First-principles data

YTiBr2Cl4 [P1]
functional: HSE06+D3(BJ)
remark: doubtful
effective mass of electrons: 2.41 m₀

MgTiRhIn [F-43m]
functional: LDA (VWN)
effective mass of electrons: 1.17 m₀